Simulation summary

r2SCAN meta-GGA gives Mn2MgP2 in P-3m1 (remark: doubtful) an arithmetic mean of the Voigt and Reuss shear moduli of 35.48 GPa, a Young's modulus (Voigt–Reuss–Hill average) of 90.73 GPa, an elastic stiffness coefficient c11 of 123.8 GPa, an elastic stiffness coefficient c12 of 53.37 GPa, an elastic stiffness coefficient c13 of 30.28 GPa and an elastic stiffness coefficient c33 of 140.0 GPa.